Within r2SCAN, interstitial S in Zr3RuO in Cmcm (remark: with one O atom pushed out of its site) is found to have an effective volume of one added sulfur atom of 22.6 Å³.
Within r2SCAN, Sᵢ in B1 InAs (remark: with one As atom pushed out of its site) is found to have an effective volume of one added sulfur atom of 36.9 Å³.
Within r²SCAN+rVV10, Sᵢ in tetragonal SrZnBi₂ in I4/mmm is found to have an effective volume of one added sulfur atom of 47.9 Å³ and a M_tot(host cell + one S atom) − M_tot(host cell) of 0.00 μB.
Interstitial S in Zr3Ta2C5 in R-3m was studied in r2SCAN (remark: with one C atom pushed out of its site), where its effective volume of one added sulfur atom equals 22.5 Å³.
Within r2SCAN, interstitial S in ScIrO4 in P21/c is found to have an effective volume of one added sulfur atom of 14.3 Å³ and a M_tot(host cell + one S atom) − M_tot(host cell) of 0.00 μB.
Within r2SCAN, Sᵢ in orthorhombic SrNb₈O₁₄ in Pbam is found to have an effective volume of one added sulfur atom of 7.9 Å³ and a M_tot(host cell + one S atom) − M_tot(host cell) of 2 μB.
Within r2SCAN, Sᵢ in cubic Sc₃ZrN₃ in I4̄3m (remark: with one N atom pushed out of its site) is found to have an effective volume of one added sulfur atom of 11.3 Å³.
Within r2SCAN, interstitial S in Pt2Ge3 in Pnma is found to have an effective volume of one added sulfur atom of 20.6 Å³ and a M_tot(host cell + one S atom) − M_tot(host cell) of 0.00 μB.
Within r2SCAN, Sᵢ in monoclinic HfZr₅C₆ in C2/m (remark: with one C atom pushed out of its site) is found to have an effective volume of one added sulfur atom of 21.0 Å³.
Sᵢ in tetragonal Pt₂Si in I4/mmm was studied in r2SCAN, where its effective volume of one added sulfur atom equals 20.2 Å³ and its M_tot(host cell + one S atom) − M_tot(host cell) equals 0.00 μB.